- Cl-loss channel forming SiHCl⁻ in DEA to gaseous SiHCl2: PBE0-D3(BJ)//ωB97X-D3(BJ) (remark: not checked against measurements) thermodynamic energy threshold E_thr at 0 K 2.24 eV
- capture of a free electron by vapor-phase SiCl2(NiPr2) with dissociation to SiCl2⁻ + NiPr2: B2GP-PLYP-D3(BJ)//ωB97X-D3(BJ) (remark: not checked against measurements) thermodynamic energy threshold E_thr at 0 K 1.10 eV
- the gas-phase dissociative ionization e⁻ + SeCl(OEt) → SeCl + OEt⁺ (rearranged) + 2 e⁻: r²SCAN-D4//ωB97X-D3(BJ) (remark: not checked against measurements) thermodynamic energy threshold E_thr at 0 K 8.62 eV
- F-loss channel forming PdF2⁻ in DEA to gaseous PdF3: PBE0-D3(BJ)//ωB97X-D3(BJ) (remark: not checked against measurements) thermodynamic energy threshold E_thr at 0 K -1.45 eV
- gas-phase dissociative electron attachment e⁻ + SiH2(PMe3) → SiH(PMe3) + H⁻: r²SCAN-D4//ωB97X-D3(BJ) (remark: not checked against measurements) thermodynamic energy threshold E_thr at 0 K 2.41 eV
- gas-phase ion-pair formation e⁻ + GeH(NMe2)2 → Ge(NMe2)2⁺ + H⁻ + e⁻: B2GP-PLYP-D3(BJ)//ωB97X-D3(BJ) (remark: not checked against measurements) thermodynamic energy threshold E_thr at 0 K 8.06 eV
- the gas-phase dissociative ionization e⁻ + FeH(CO)4 → FeH(CO)3 + CO⁺ + 2 e⁻: ωB97M-V//ωB97X-D3(BJ) (remark: not checked against measurements) thermodynamic energy threshold E_thr at 0 K 15.40 eV
- gas-phase dissociative ionization e⁻ + SiH(OEt) → SiH⁺ + OEt + 2 e⁻: ωB97M-V//ωB97X-D3(BJ) (remark: not checked against measurements; a structure keeps a stray imaginary mode) thermodynamic energy threshold E_thr at 0 K 12.38 eV